At the DFT (r2SCAN) level, Bi2CsZn2 (101) (space group I4/mmm, #139) shows a surface energy γ of 0.34 J/m^2.
At the DFT (r2SCAN) level, the ScMoC$_{2}$ (10-13) surface (space group P6$_{3}$/mmc) shows a surface energy γ of 2.21 J/m^2.
According to DFT (r2SCAN), the Ta$_{9}$WGa$_{6}$C$_{2}$ (21-30) surface (space group P312) has a surface energy γ of 2.50 J/m^2.
At the DFT (r2SCAN) level, the HoPdGa (101) surface (space group Pnma) shows a surface energy γ of 1.21 J/m^2.
According to r2SCAN+rVV10, the Cu$_{2}$Be$_{13}$Te$_{14}$ (11-20) surface (space group P3m1) has a surface energy γ of 0.57 J/m^2.
According to DFT (PBEsol), the Zn$_{2}$ZrTiN$_{4}$ (01-14) surface (space group P3m1) has a surface energy γ of 1.25 J/m^2.
According to DFT (r2SCAN), the CuAl$_{3}$Sb$_{2}$Te$_{2}$ (001) surface (space group P-4m2) has a surface energy γ of 0.30 J/m^2.
According to r2SCAN+rVV10, the Ba$_{2}$SnSbO$_{6}$ (10-11) surface (space group R3m) has a surface energy γ of 1.12 J/m^2.